r²SCAN+U+rVV10 predicts that TiMoBr2Cl4 [C2/m, #12] has a calculated least direct gap of 1.57 eV.